Q: What does r²SCAN+rVV10 give for the (170) surface of Ga2PtNa (#63)?
A: The E_vac − EF is 3.39 eV.

Task: estimate the DFT-r2SCAN result for the (20-23) surface of CrN2 (P63/mmc) (no spin) (remark: may be polar).
Answer: specific surface energy 2.77 J m-2

Task: estimate the the study of a defect (r²SCAN+rVV10, against HSE06's band edges) result for B_C in ordered Ge0.2Si0.8C (#186).
Answer: defect formation energy at mid-gap under the most favorable growth conditions 1.39 eV

Task: estimate the DFT-r2SCAN result for NiPt3Si2 (P-4m2).
Answer: magnetic moment per atom 0.00 μ_B/atom